Computed values

## NiPdSi₂ (Pmn2₁), neutral Ni monovacancy, 32-atom host supercell
PBE results
near-Fermi-level density of states (DOS, window half-width ≈ 0.4 eV): 0.303 states/eV per atom

## AlIn₂P₃ (P-3m1), neutral In monovacancy, 24-atom host supercell
PBE results
near-Fermi-level density of states (DOS, window half-width ≈ 0.4 eV): 0.545 states/eV per atom

## GaIn₂Te₃ (P-3m1), Sn-for-In substitution, 25% Sn-doped
optB88-vdW results
near-Fermi-level density of states (DOS, window half-width ≈ 0.4 eV): 0.423 states/eV per atom

## Nb₂Ti₃C₂N₃ (Imm2)
r²SCAN+rVV10 results
near-Fermi-level density of states (DOS, window half-width ≈ 0.4 eV): 0.393 states/eV per atom

## TaNb7C2N2 (Pm)
MS2 results
near-Fermi-level density of states (DOS, window half-width ≈ 0.4 eV): 0.405 states/eV per atom

## vanadium aluminium carbide MAX phase (P6₃/mmc), N-for-C substitution, 1-in-8 replacement
r2SCAN results
near-Fermi-level density of states (DOS, window half-width ≈ 0.4 eV): 0.543 states/eV per atom

## Al₂CuNi (P4/mmm), Ag-for-Cu substitution, 25% Ag-doped
PBEsol results
near-Fermi-level density of states (DOS, window half-width ≈ 0.4 eV): 0.246 states/eV per atom

## Ru2RhCoAl4 (P4/mmm)
PBEsol results
near-Fermi-level density of states (DOS, window half-width ≈ 0.4 eV): 0.479 states/eV per atom

## SnGe5Si2 (P3m1)
LDA results
near-Fermi-level density of states (DOS, window half-width ≈ 0.4 eV): 0.077 states/eV per atom

## vanadium(IV) selenide (P-3m1), neutral Cu in an interstitial position, 24-atom host supercell
LDA results
near-Fermi-level density of states (DOS, window half-width ≈ 0.4 eV): 0.703 states/eV per atom
net spin magnetization integrated over the cell: 0.004 μ_B
maximum spin magnetic moment on a single atom: 0.018 μ_B

## ordered Si₀.₅Sn₀.₅ (Fm-3m)
r2SCAN results
remark: doubtful
near-Fermi-level density of states (DOS, window half-width ≈ 0.4 eV): 0.595 states/eV per atom

## delta-molybdenum mononitride (P6₃mc)
revPBE results
near-Fermi-level density of states (DOS, window half-width ≈ 0.4 eV): 0.401 states/eV per atom